1. He–Be pair (neutral atoms, isolated), zero of energy at infinitely separated atoms, lowest electronic state obtained: scalar-relativistic PBE0 (remark: not checked against measurements) interatomic potential energy U(r) at r = 2 Å 0.500 eV, interatomic potential energy U(r) at r = 2.2 Å 0.309 eV, interatomic potential energy U(r) at r = 2.4 Å 0.184 eV, interatomic potential energy U(r) at r = 2.6 Å 0.106 eV, interatomic potential energy U(r) at r = 2.8 Å 0.059 eV, interatomic potential energy U(r) at r = 3 Å 0.031 eV
2. C–Zn pair (neutral atoms, isolated), zero of energy at infinitely separated atoms, lowest electronic state obtained: scalar-relativistic LDA (remark: not checked against measurements) interatomic potential energy U(r) at r = 1.5 Å -0.176 eV, interatomic potential energy U(r) at r = 1.6 Å -1.158 eV, interatomic potential energy U(r) at r = 1.8 Å -1.918 eV
3. W–Tl pair (neutral atoms, isolated), zero of energy at infinitely separated atoms, lowest electronic state obtained: scalar-relativistic ωB97M-V (remark: not checked against measurements) interatomic potential energy U(r) at r = 0.45 Å 7880.3 eV, interatomic potential energy U(r) at r = 0.5 Å 5492.6 eV, interatomic potential energy U(r) at r = 0.6 Å 2821.3 eV, interatomic potential energy U(r) at r = 0.7 Å 1566.8 eV, interatomic potential energy U(r) at r = 0.8 Å 909.6 eV, interatomic potential energy U(r) at r = 0.9 Å 546.8 eV
4. an isolated pair of neutral B and Sc atoms, lowest electronic state found, relative to the separate atoms: scalar-relativistic LDA (remark: not checked against measurements) interatomic potential energy U(r) at r = 0.1 Å 7843.0 eV, interatomic potential energy U(r) at r = 0.125 Å 5518.3 eV, interatomic potential energy U(r) at r = 0.15 Å 4085.5 eV, interatomic potential energy U(r) at r = 0.2 Å 2443.6 eV, interatomic potential energy U(r) at r = 0.25 Å 1553.0 eV, interatomic potential energy U(r) at r = 0.3 Å 1029.0 eV
5. W–Hg pair (neutral atoms, isolated), zero of energy at infinitely separated atoms, lowest electronic state obtained: scalar-relativistic MP2 (remark: not checked against measurements; lacks spin-orbit coupling, which matters here; less sure, as one determinant describes the pair poorly) interatomic potential energy U(r) at r = 1.8 Å 11.36 eV
6. an isolated pair of neutral Mo and Tl atoms, lowest electronic state found, relative to the separate atoms: scalar-relativistic Hartree-Fock (remark: not checked against measurements; lacks spin-orbit coupling, which matters here) interatomic potential energy U(r) at r = 1.8 Å 14.43 eV, interatomic potential energy U(r) at r = 2 Å 6.929 eV, interatomic potential energy U(r) at r = 2.2 Å 3.226 eV, interatomic potential energy U(r) at r = 2.4 Å 1.379 eV, interatomic potential energy U(r) at r = 2.6 Å 0.513 eV
7. N–W pair (neutral atoms, isolated), zero of energy at infinitely separated atoms, lowest electronic state obtained: scalar-relativistic LDA (remark: not checked against measurements; lacks spin-orbit coupling, which matters here) interatomic potential energy U(r) at r = 0.8 Å 130.8 eV, interatomic potential energy U(r) at r = 0.9 Å 71.67 eV, interatomic potential energy U(r) at r = 1 Å 37.73 eV, interatomic potential energy U(r) at r = 1.1 Å 17.83 eV, interatomic potential energy U(r) at r = 1.2 Å 5.937 eV, interatomic potential energy U(r) at r = 1.3 Å -1.144 eV
8. Ne–Mn pair (neutral atoms, isolated), zero of energy at infinitely separated atoms, lowest electronic state obtained: scalar-relativistic PBE0 (remark: not checked against measurements) interatomic potential energy U(r) at r = 2.6 Å 0.213 eV, interatomic potential energy U(r) at r = 2.8 Å 0.125 eV, interatomic potential energy U(r) at r = 3 Å 0.069 eV, interatomic potential energy U(r) at r = 3.25 Å 0.030 eV
9. C–Ba pair (neutral atoms, isolated), zero of energy at infinitely separated atoms, lowest electronic state obtained: scalar-relativistic ωB97M-V (remark: not checked against measurements) interatomic potential energy U(r) at r = 0.15 Å 10863.3 eV, interatomic potential energy U(r) at r = 0.2 Å 6252.3 eV, interatomic potential energy U(r) at r = 0.25 Å 3862.9 eV, interatomic potential energy U(r) at r = 0.3 Å 2545.3 eV, interatomic potential energy U(r) at r = 0.35 Å 1772.8 eV, interatomic potential energy U(r) at r = 0.4 Å 1280.9 eV
10. H–Co pair (neutral atoms, isolated), zero of energy at infinitely separated atoms, lowest electronic state obtained: scalar-relativistic PBE0 (remark: not checked against measurements) interatomic potential energy U(r) at r = 0.6 Å 31.42 eV, interatomic potential energy U(r) at r = 0.7 Å 17.28 eV, interatomic potential energy U(r) at r = 0.8 Å 9.321 eV, interatomic potential energy U(r) at r = 0.9 Å 4.809 eV, interatomic potential energy U(r) at r = 1 Å 1.725 eV, interatomic potential energy U(r) at r = 1.1 Å -0.169 eV
11. Ge–Sb pair (neutral atoms, isolated), zero of energy at infinitely separated atoms, lowest electronic state obtained: scalar-relativistic r2SCAN (remark: not checked against measurements) interatomic potential energy U(r) at r = 0.3 Å 9839.6 eV, interatomic potential energy U(r) at r = 0.35 Å 6634.8 eV, interatomic potential energy U(r) at r = 0.4 Å 4688.2 eV, interatomic potential energy U(r) at r = 0.45 Å 3310.5 eV, interatomic potential energy U(r) at r = 0.5 Å 2368.1 eV, interatomic potential energy U(r) at r = 0.6 Å 1314.4 eV
12. an isolated pair of neutral V and Ta atoms, lowest electronic state found, relative to the separate atoms: scalar-relativistic MP2 (remark: not checked against measurements; lacks spin-orbit coupling, which matters here; far from CCSD(T), as second order isn't enough) interatomic potential energy U(r) at r = 1.2 Å 35.31 eV, interatomic potential energy U(r) at r = 1.3 Å 16.54 eV, interatomic potential energy U(r) at r = 1.4 Å 5.062 eV, interatomic potential energy U(r) at r = 1.6 Å -5.665 eV
13. Ne–Mg pair (neutral atoms, isolated), zero of energy at infinitely separated atoms, lowest electronic state obtained: scalar-relativistic PBE0 (remark: not checked against measurements) interatomic potential energy U(r) at r = 1.4 Å 4.987 eV, interatomic potential energy U(r) at r = 1.5 Å 3.344 eV, interatomic potential energy U(r) at r = 1.6 Å 2.331 eV, interatomic potential energy U(r) at r = 1.8 Å 1.267 eV, interatomic potential energy U(r) at r = 2 Å 0.768 eV, interatomic potential energy U(r) at r = 2.2 Å 0.487 eV
14. S–Se pair (neutral atoms, isolated), zero of energy at infinitely separated atoms, lowest electronic state obtained: scalar-relativistic PBE0 (remark: not checked against measurements) interatomic potential energy U(r) at r = 1.8 Å -3.074 eV, interatomic potential energy U(r) at r = 2 Å -4.076 eV
15. Mn–Pt pair (neutral atoms, isolated), zero of energy at infinitely separated atoms, lowest electronic state obtained: scalar-relativistic MP2 (remark: not checked against measurements) interatomic potential energy U(r) at r = 0.3 Å 10702.8 eV, interatomic potential energy U(r) at r = 0.35 Å 7102.0 eV, interatomic potential energy U(r) at r = 0.9 Å 243.5 eV
16. Co–La pair (neutral atoms, isolated), zero of energy at infinitely separated atoms, lowest electronic state obtained: scalar-relativistic ωB97M-V (remark: not checked against measurements) interatomic potential energy U(r) at r = 1.3 Å 26.17 eV, interatomic potential energy U(r) at r = 1.4 Å 14.08 eV, interatomic potential energy U(r) at r = 1.5 Å 6.699 eV, interatomic potential energy U(r) at r = 1.6 Å 2.334 eV, interatomic potential energy U(r) at r = 1.8 Å -1.312 eV, interatomic potential energy U(r) at r = 2 Å -1.780 eV
17. O–Pd pair (neutral atoms, isolated), zero of energy at infinitely separated atoms, lowest electronic state obtained: scalar-relativistic ωB97M-V (remark: not checked against measurements) interatomic potential energy U(r) at r = 0.5 Å 740.9 eV, interatomic potential energy U(r) at r = 0.6 Å 399.4 eV, interatomic potential energy U(r) at r = 0.7 Å 220.0 eV, interatomic potential energy U(r) at r = 0.8 Å 125.8 eV, interatomic potential energy U(r) at r = 0.9 Å 73.87 eV, interatomic potential energy U(r) at r = 1 Å 43.49 eV
18. Cr–Fe pair (neutral atoms, isolated), zero of energy at infinitely separated atoms, lowest electronic state obtained: scalar-relativistic LDA (remark: not checked against measurements) interatomic potential energy U(r) at r = 0.2 Å 11417.7 eV, interatomic potential energy U(r) at r = 0.25 Å 6927.2 eV, interatomic potential energy U(r) at r = 0.3 Å 4429.2 eV, interatomic potential energy U(r) at r = 0.35 Å 2985.7 eV, interatomic potential energy U(r) at r = 0.4 Å 2108.5 eV, interatomic potential energy U(r) at r = 0.45 Å 1526.4 eV
19. Ca–Sb pair (neutral atoms, isolated), zero of energy at infinitely separated atoms, lowest electronic state obtained: scalar-relativistic MP2 (remark: not checked against measurements) interatomic potential energy U(r) at r = 1.2 Å 81.44 eV, interatomic potential energy U(r) at r = 1.3 Å 55.78 eV, interatomic potential energy U(r) at r = 1.4 Å 38.10 eV, interatomic potential energy U(r) at r = 1.5 Å 26.21 eV, interatomic potential energy U(r) at r = 1.6 Å 18.20 eV, interatomic potential energy U(r) at r = 1.8 Å 8.910 eV
20. an isolated pair of neutral Tc and Hf atoms, lowest electronic state found, relative to the separate atoms: scalar-relativistic Hartree-Fock (remark: not checked against measurements; lacks spin-orbit coupling, which matters here) interatomic potential energy U(r) at r = 1.1 Å 129.2 eV, interatomic potential energy U(r) at r = 1.2 Å 78.79 eV, interatomic potential energy U(r) at r = 1.3 Å 48.08 eV, interatomic potential energy U(r) at r = 1.4 Å 29.18 eV, interatomic potential energy U(r) at r = 1.5 Å 17.70 eV, interatomic potential energy U(r) at r = 1.6 Å 11.02 eV
21. C–Ag pair (neutral atoms, isolated), zero of energy at infinitely separated atoms, lowest electronic state obtained: scalar-relativistic r2SCAN (remark: not checked against measurements) interatomic potential energy U(r) at r = 1 Å 37.40 eV, interatomic potential energy U(r) at r = 1.1 Å 22.28 eV, interatomic potential energy U(r) at r = 1.2 Å 12.94 eV, interatomic potential energy U(r) at r = 1.3 Å 7.042 eV, interatomic potential energy U(r) at r = 1.4 Å 3.312 eV, interatomic potential energy U(r) at r = 1.5 Å 0.978 eV
22. Cu–Mo pair (neutral atoms, isolated), zero of energy at infinitely separated atoms, lowest electronic state obtained: scalar-relativistic ωB97M-V (remark: not checked against measurements) interatomic potential energy U(r) at r = 2.2 Å -1.144 eV
23. Tc–Ru pair (neutral atoms, isolated), zero of energy at infinitely separated atoms, lowest electronic state obtained: scalar-relativistic CCSD(T) (remark: not checked against measurements) interatomic potential energy U(r) at r = 1 Å 182.0 eV, interatomic potential energy U(r) at r = 1.1 Å 107.5 eV, interatomic potential energy U(r) at r = 1.2 Å 62.63 eV, interatomic potential energy U(r) at r = 1.3 Å 35.33 eV, interatomic potential energy U(r) at r = 1.4 Å 18.75 eV, interatomic potential energy U(r) at r = 1.5 Å 8.634 eV
24. Zn–Mo pair (neutral atoms, isolated), zero of energy at infinitely separated atoms, lowest electronic state obtained: scalar-relativistic ωB97M-V (remark: not checked against measurements) interatomic potential energy U(r) at r = 0.7 Å 580.7 eV, interatomic potential energy U(r) at r = 0.8 Å 339.7 eV, interatomic potential energy U(r) at r = 0.9 Å 209.2 eV, interatomic potential energy U(r) at r = 1 Å 133.1 eV, interatomic potential energy U(r) at r = 1.1 Å 86.25 eV, interatomic potential energy U(r) at r = 1.2 Å 56.41 eV
25. Rb–Sr pair (neutral atoms, isolated), zero of energy at infinitely separated atoms, lowest electronic state obtained: scalar-relativistic r2SCAN (remark: not checked against measurements) interatomic potential energy U(r) at r = 0.7 Å 705.9 eV, interatomic potential energy U(r) at r = 0.8 Å 447.9 eV, interatomic potential energy U(r) at r = 0.9 Å 298.0 eV, interatomic potential energy U(r) at r = 1 Å 203.2 eV, interatomic potential energy U(r) at r = 1.1 Å 141.3 eV, interatomic potential energy U(r) at r = 1.2 Å 99.70 eV
26. Ti–Cr pair (neutral atoms, isolated), zero of energy at infinitely separated atoms, lowest electronic state obtained: scalar-relativistic CCSD(T) (remark: not checked against measurements; less sure, as one determinant describes the pair poorly) interatomic potential energy U(r) at r = 1.4 Å 3.858 eV, interatomic potential energy U(r) at r = 1.5 Å 1.739 eV, interatomic potential energy U(r) at r = 1.6 Å 0.261 eV
27. Cr–W pair (neutral atoms, isolated), zero of energy at infinitely separated atoms, lowest electronic state obtained: scalar-relativistic r2SCAN (remark: not checked against measurements) interatomic potential energy U(r) at r = 0.7 Å 662.2 eV, interatomic potential energy U(r) at r = 0.8 Å 368.6 eV, interatomic potential energy U(r) at r = 0.9 Å 209.4 eV
28. Br–Re pair (neutral atoms, isolated), zero of energy at infinitely separated atoms, lowest electronic state obtained: scalar-relativistic CCSD(T) (remark: not checked against measurements; lacks spin-orbit coupling, which matters here) interatomic potential energy U(r) at r = 1.8 Å 3.448 eV, interatomic potential energy U(r) at r = 2 Å -0.692 eV
29. an isolated pair of neutral P and Sb atoms, lowest electronic state found, relative to the separate atoms: scalar-relativistic PBE0 (remark: not checked against measurements) interatomic potential energy U(r) at r = 1.3 Å 36.78 eV, interatomic potential energy U(r) at r = 1.4 Å 23.42 eV, interatomic potential energy U(r) at r = 1.5 Å 13.96 eV, interatomic potential energy U(r) at r = 1.6 Å 7.367 eV, interatomic potential energy U(r) at r = 1.8 Å -0.019 eV, interatomic potential energy U(r) at r = 2 Å -2.850 eV
30. an isolated pair of neutral He and B atoms, lowest electronic state found, relative to the separate atoms: scalar-relativistic PBE0 (remark: not checked against measurements) interatomic potential energy U(r) at r = 0.6 Å 23.76 eV, interatomic potential energy U(r) at r = 0.7 Å 13.67 eV, interatomic potential energy U(r) at r = 0.8 Å 8.330 eV, interatomic potential energy U(r) at r = 0.9 Å 5.493 eV, interatomic potential energy U(r) at r = 1 Å 3.768 eV, interatomic potential energy U(r) at r = 1.1 Å 2.737 eV
31. Ca–Fe pair (neutral atoms, isolated), zero of energy at infinitely separated atoms, lowest electronic state obtained: scalar-relativistic CCSD(T) (remark: not checked against measurements) interatomic potential energy U(r) at r = 1.1 Å 38.29 eV, interatomic potential energy U(r) at r = 1.2 Å 23.99 eV, interatomic potential energy U(r) at r = 1.3 Å 15.10 eV, interatomic potential energy U(r) at r = 1.4 Å 9.759 eV, interatomic potential energy U(r) at r = 1.5 Å 6.347 eV, interatomic potential energy U(r) at r = 1.6 Å 4.335 eV
32. an isolated pair of neutral Cl atoms, lowest electronic state found, relative to the separate atoms: scalar-relativistic MP2 (remark: not checked against measurements) interatomic potential energy U(r) at r = 1.4 Å 7.875 eV, interatomic potential energy U(r) at r = 1.5 Å 3.218 eV, interatomic potential energy U(r) at r = 1.6 Å 0.399 eV, interatomic potential energy U(r) at r = 1.8 Å -2.116 eV, interatomic potential energy U(r) at r = 2 Å -2.578 eV